Computed values

With TASK, we obtain for an Al vacancy close to the SiO2/Al0.25Ga0.75N interface for the two polar orientations of Al0.25Ga0.75N (3.9 Å into the Al0.25Ga0.75N from interface 2, the N face, (000-1), of Al0.25Ga0.75N against SiO2, at a site bonded to 4 N) (remark: one site in one model; one charge is only metastable; the defect moves or rebonds away from this site; not converged with the cell's size; the same calculation in HSE06 missed its lab check) a defect transition level (+4/+3) above E_V of Al0.25Ga0.75N of -0.52 eV. Calculations on an N-vacancy–2H complex near the interface of a Si3N4 overlayer on the polar Al0.25Ga0.75N faces (1.2 Å into the amorphous Si3N4 from interface 1, the metal face, (0001), of Al0.25Ga0.75N against Si3N4) with HSE (remark: one site in one model; this method missed its lab check) yield a defect transition level (+1/-1) above E_V of Al0.25Ga0.75N of 3.50 eV.